Relaxed structures from a DFT study of interstitial Cl inside the layer in free-standing monolayer ZrNCl (β)

They can include metastable forms and reference structures, such as a clean host or a free molecule. Learned potentials proposed many of the starting structures, and made any amorphous part.

A slab (Cl55N54Zr54, net moment 1 μB), relaxed in rev-vdW-DF2:
163
Lattice="16.242 9.3773 0 -16.242 9.3773 0 0 0 22" pbc="T T F"
Cl 13.572 7.836 7.553
Cl 0.25 2.609 7.734
Cl -13.857 8.289 7.734
Cl 3.814 2.202 7.897
Cl -3.544 2.058 8.12
Cl -9.002 5.203 8.105
Cl -5.398 5.2 8.106
Cl -1.817 5.24 8.095
Cl 9.008 5.2 8.105
Cl 1.879 5.339 8.08
Cl 5.439 5.251 8.088
Cl -10.679 8.336 8.08
Cl -7.181 8.325 8.108
Cl -3.599 8.333 8.116
Cl 0.004 8.357 8.105
Cl 3.619 8.373 8.108
Cl 7.184 8.352 8.123
Cl 10.605 8.382 8.121
Cl -5.417 11.424 8.123
Cl -8.975 11.462 8.088
Cl -1.796 11.451 8.113
Cl 1.805 11.48 8.106
Cl 5.417 11.471 8.116
Cl 9.019 11.473 8.113
Cl -3.68 14.371 8.121
Cl 3.629 14.562 8.095
Cl 0.011 14.657 8.12
Cl 15.931 9.198 8.305
Zr 1.879 1.085 9.319
Zr 0.036 4.187 9.824
Zr -12.598 7.315 9.824
Zr 12.607 7.279 9.795
Zr -7.209 4.161 9.916
Zr -3.599 4.165 9.899
Zr 3.634 4.192 9.854
Zr 7.232 4.176 9.899
Zr -8.991 7.294 9.901
Zr -5.4 7.289 9.921
Zr -1.794 7.294 9.911
Zr 1.822 7.321 9.901
Zr 5.416 7.311 9.92
Zr 9.004 7.298 9.921
Zr -10.795 10.428 9.854
Zr -7.202 10.412 9.92
Zr -3.604 10.408 9.932
Zr -0.001 10.431 9.916
Zr 3.612 10.433 9.921
Zr 7.212 10.43 9.932
Zr 10.815 10.411 9.903
Zr -5.42 13.526 9.921
Zr -1.818 13.538 9.903
Zr 1.808 13.555 9.899
Zr 5.42 13.554 9.911
Zr -1.793 1.065 9.993
Zr 0.026 16.669 9.993
N 1.845 3.057 10.227
N -12.672 9.447 10.227
N -1.772 3.102 10.334
N 5.423 3.131 10.318
N 10.818 6.246 10.342
N -10.817 6.273 10.336
N 0.024 6.25 10.336
N 12.658 9.385 10.323
N -1.786 15.647 10.323
N 1.801 15.669 10.334
N -5.393 3.119 10.357
N -7.2 6.24 10.368
N -3.6 6.245 10.366
N 3.62 6.261 10.358
N 7.204 6.251 10.373
N -9.01 9.382 10.358
N -5.406 9.367 10.386
N -1.793 9.371 10.376
N 1.804 9.399 10.368
N 5.409 9.39 10.386
N 8.996 9.389 10.394
N -7.226 12.491 10.373
N -3.613 12.474 10.394
N 0.004 12.525 10.357
N 3.608 12.515 10.366
N 7.219 12.517 10.376
N 0.618 0.357 10.792
N 1.522 0.878 11.889
N 0.042 4.145 12.014
N 3.577 4.151 12.016
N -12.631 7.341 12.014
N -10.858 10.4 12.016
N -3.581 4.146 12.069
N -7.201 4.163 12.088
N 7.197 4.155 12.074
N -9.014 7.292 12.073
N -5.396 7.278 12.095
N -1.783 7.286 12.08
N 1.808 7.303 12.073
N 5.41 7.296 12.096
N 9.01 7.295 12.092
N 12.611 7.281 12.067
N -7.219 10.414 12.096
N -3.606 10.399 12.108
N 0.005 10.437 12.088
N 3.605 10.443 12.095
N 7.202 10.432 12.108
N 10.837 10.402 12.071
N 14.447 10.395 12.108
N -5.42 13.533 12.092
N -1.815 13.561 12.071
N 1.8 13.581 12.069
N 5.418 13.568 12.08
N -0.016 16.691 12.108
Zr 1.778 3.087 12.377
Zr -12.679 9.374 12.377
Zr -1.785 3.132 12.518
Zr 5.392 3.113 12.475
Zr -7.205 6.245 12.537
Zr -3.589 6.241 12.529
Zr 0.022 6.245 12.506
Zr 3.602 6.246 12.518
Zr 7.208 6.244 12.537
Zr 10.817 6.245 12.517
Zr -10.823 6.274 12.506
Zr 12.606 9.34 12.511
Zr -9.032 9.374 12.518
Zr -1.794 9.375 12.542
Zr 1.806 9.392 12.537
Zr 9.009 9.378 12.543
Zr -7.231 12.498 12.537
Zr -3.616 12.491 12.543
Zr -0.005 12.522 12.526
Zr 3.61 12.526 12.529
Zr 7.222 12.513 12.542
Zr 10.842 12.489 12.526
Zr -1.851 15.624 12.512
Zr 1.82 15.643 12.518
Zr -5.413 9.365 12.551
Zr 5.403 9.385 12.551
Zr 16.12 9.307 12.811
Cl 3.437 1.984 14.18
Cl -3.588 2.07 14.325
Cl -9.023 5.224 14.335
Cl -5.382 5.188 14.336
Cl -1.757 5.176 14.317
Cl 1.805 5.167 14.286
Cl 5.363 5.159 14.317
Cl 8.999 5.196 14.343
Cl -7.226 8.325 14.344
Cl -3.588 8.31 14.35
Cl 0.013 8.329 14.335
Cl 3.597 8.334 14.344
Cl 10.823 8.331 14.336
Cl -10.865 8.357 14.286
Cl -9.093 11.443 14.317
Cl -1.795 11.477 14.344
Cl 1.802 11.5 14.336
Cl 5.402 11.492 14.35
Cl 9.042 11.461 14.344
Cl -3.616 14.585 14.336
Cl -0.001 14.613 14.325
Cl 3.604 14.645 14.317
Cl 0.015 2.103 14.369
Cl -14.413 8.338 14.369
Cl 7.207 8.331 14.352
Cl 14.339 8.279 14.447
Cl -5.424 11.454 14.352

A slab (Cl55N54Zr54, charge -1), relaxed in rev-vdW-DF2:
163
Lattice="16.242 9.3773 0 -16.242 9.3773 0 0 0 22" pbc="T T F"
Cl 3.649 2.107 7.843
Cl -1.804 11.417 7.843
Cl 8.985 11.484 7.843
Cl -3.602 2.135 7.873
Cl -0.006 2.135 7.873
Cl -9.015 5.213 7.864
Cl -5.42 5.234 7.863
Cl 1.812 5.234 7.862
Cl 5.406 5.213 7.864
Cl 8.985 5.188 7.863
Cl -1.804 5.254 7.863
Cl -10.804 8.331 7.863
Cl -7.218 8.336 7.863
Cl -3.615 8.342 7.864
Cl 0.007 8.342 7.864
Cl 3.61 8.336 7.864
Cl 7.195 8.331 7.863
Cl 10.788 8.305 7.873
Cl 14.437 8.337 7.897
Cl -5.43 11.445 7.863
Cl 1.822 11.444 7.863
Cl -9.025 11.454 7.864
Cl 5.416 11.454 7.864
Cl -3.656 14.569 7.873
Cl 0.047 14.569 7.873
Cl 3.648 14.566 7.863
Cl 1.845 17.683 7.873
Zr -1.804 1.111 9.707
Zr 1.889 1.091 9.667
Zr -7.229 4.185 9.685
Zr -3.619 4.198 9.685
Zr 0.01 4.198 9.685
Zr 3.621 4.185 9.684
Zr 7.211 4.164 9.683
Zr -12.602 7.288 9.685
Zr -9.017 7.295 9.682
Zr -5.418 7.299 9.682
Zr -1.804 7.303 9.683
Zr 1.809 7.3 9.682
Zr 5.408 7.295 9.682
Zr 8.994 7.288 9.685
Zr 12.574 7.26 9.708
Zr -10.808 10.421 9.685
Zr -7.221 10.414 9.682
Zr -3.618 10.402 9.684
Zr 0.009 10.402 9.685
Zr 3.613 10.414 9.682
Zr 7.199 10.421 9.685
Zr 10.745 10.469 9.667
Zr -1.804 13.449 9.667
Zr -5.434 13.523 9.685
Zr 1.826 13.523 9.685
Zr 5.422 13.541 9.683
Zr 0.059 16.637 9.708
N 0.17 0.099 10.087
N 5.415 3.127 10.137
N -5.431 3.173 10.137
N -1.804 3.202 10.127
N 1.822 3.173 10.137
N -10.802 6.242 10.135
N 7.193 6.242 10.135
N 10.763 6.215 10.127
N -7.218 6.261 10.137
N -3.613 6.28 10.135
N 0.004 6.28 10.135
N 3.609 6.262 10.137
N -12.583 9.369 10.137
N -9.015 9.373 10.137
N -5.422 9.374 10.137
N -1.804 9.378 10.137
N 1.813 9.374 10.137
N 5.407 9.373 10.137
N 8.975 9.37 10.137
N 12.463 9.477 10.087
N -7.24 12.487 10.135
N -3.641 12.466 10.137
N 0.032 12.466 10.137
N 3.632 12.487 10.135
N 7.219 12.504 10.137
N -1.805 15.433 10.087
N 1.87 15.592 10.127
Cl 14.438 8.337 11.017
N 1.871 1.081 11.874
N -1.804 1.243 11.916
N -7.24 4.186 11.864
N -3.641 4.207 11.862
N 0.033 4.207 11.863
N 3.632 4.186 11.864
N 7.218 4.168 11.861
N 12.459 7.195 11.916
N -12.583 7.303 11.862
N -9.015 7.299 11.861
N -5.422 7.298 11.861
N -1.804 7.295 11.861
N 1.813 7.299 11.861
N 5.407 7.299 11.861
N 8.974 7.303 11.862
N -10.802 10.43 11.864
N -7.218 10.411 11.861
N -3.613 10.393 11.864
N 0.004 10.393 11.864
N 3.609 10.411 11.861
N 7.193 10.43 11.864
N 10.762 10.458 11.874
N -5.431 13.499 11.862
N -1.804 13.47 11.874
N 1.823 13.498 11.863
N 5.415 13.545 11.862
N 0.174 16.571 11.916
Zr 0.063 0.037 12.299
Zr 5.422 3.131 12.316
Zr -5.434 3.151 12.315
Zr -1.804 3.226 12.335
Zr 1.826 3.151 12.315
Zr 10.742 6.203 12.335
Zr -10.807 6.251 12.315
Zr -7.221 6.258 12.317
Zr -3.618 6.271 12.314
Zr 0.009 6.271 12.315
Zr 3.612 6.258 12.317
Zr 7.199 6.251 12.314
Zr -12.601 9.384 12.315
Zr -9.016 9.377 12.317
Zr -5.418 9.373 12.317
Zr -1.804 9.37 12.316
Zr 1.809 9.373 12.317
Zr 5.408 9.377 12.317
Zr 8.993 9.384 12.315
Zr 12.57 9.414 12.299
Zr -7.23 12.487 12.315
Zr -3.619 12.474 12.315
Zr 0.011 12.474 12.315
Zr 3.621 12.487 12.315
Zr 7.212 12.508 12.316
Zr -1.804 15.557 12.299
Zr 1.891 15.58 12.335
Cl 0.049 2.107 14.13
Cl 3.648 2.107 14.137
Cl -9.024 5.219 14.135
Cl -5.431 5.23 14.137
Cl 1.822 5.229 14.137
Cl 5.415 5.218 14.135
Cl -10.803 8.342 14.137
Cl -7.218 8.336 14.135
Cl -3.615 8.332 14.135
Cl 0.007 8.331 14.135
Cl 3.61 8.336 14.135
Cl 7.194 8.341 14.137
Cl 14.438 8.336 14.108
Cl -14.394 8.367 14.129
Cl 10.785 8.367 14.13
Cl -5.421 11.438 14.137
Cl -1.804 11.417 14.137
Cl 1.813 11.438 14.137
Cl -9.015 11.459 14.135
Cl 5.407 11.459 14.135
Cl 8.985 11.484 14.137
Cl 12.584 11.485 14.129
Cl -3.604 14.535 14.13
Cl -0.005 14.534 14.13
Cl 8.982 5.186 14.157
Cl -1.804 5.258 14.157
Cl 3.651 14.564 14.157
